Computed values

amorphous phase of In-Ga-Zn-O with 4:1:1 cation stoichiometry, Ga atom (bonded to 4 O; to 5 O without the defect; 2.06 Å from the defect) at an O vacancy (charge +2; the missing O was bonded to 2 In and 1 Ga; nearest metals In at 2.0 Å, Ga at 2.1 Å, In at 2.7 Å, Zn at 3.1 Å and Ga at 3.1 Å) | r²SCAN (remark: such values missed their lab check; a learned potential made the glass) | ⁷¹Ga C_Q 9.9 MHz | EFG asymmetry parameter η 0.88